Computed values

* Fe8Sb3As (I4mm): SevenNet-l3i5 (machine-learned potential) highest phonon frequency at q = 0 for the cell used in the calculation 246.8 cm-1, energy relative to the composition-weighted average of Fe₂As and Fe₂Sb in their P4/nmm forms 2.750 meV/atom
* orthorhombic MgZn₃Te₄ (Amm2): WC formation energy per atom -0.41 eV atom⁻¹
* Ag7Sn (Fm-3m), +1.5% biaxial strain in the (111) plane: SevenNet-0 (machine-learned potential) average volume per atom 19.0 Å3/atom
* WPt4Al3 (P4/mmm): GGA-PBEsol (remark: doubtful: two programs disagree under PBEsol) elastic stiffness constant C12 135.8 GPa
* monoclinic NbP₂ (C2/m), +1.2% uniaxial strain along [010]: r²SCAN energy relative to the unstrained structure 1.741 meV/atom, uniaxial tensile stress (negative in compression) 2.774 GPa
* rhombohedral MgBiO₃ (R-3): HISS+SOC computed lowest direct band-gap energy E_dir 2.515 eV
* orthorhombic CsBrF₂ (Pnnm), +0.5% biaxial strain in the (010) plane: r²SCAN lowest zone-center optical phonon frequency (negative if imaginary) 25.62 cm-1, mean electronic dielectric constant ε∞ 2.266, static refractive index n(0) averaged over directions 1.505
* hexagonal TiSe (P-6m2): GGA-PBEsol electronic density of states near the Fermi level (within about 0.2 eV) 0.212 states/eV per atom, mean Fermi velocity ⟨vF⟩ 2.310 10⁵ m/s